Simulation summary

* KRh6Sb4 [P-6m2]: linear response in PBEsol EPC constant λ 0.36
* Ti$_{2}$NH [P3m1, No. 156]: linear response in PBEsol EPC constant λ 0.18
* Ti2NbC3 [P63/mmc]: linear response in PBEsol EPC constant λ 0.74
* SrPt3P [P4mm]: linear response in PBEsol EPC constant λ 0.87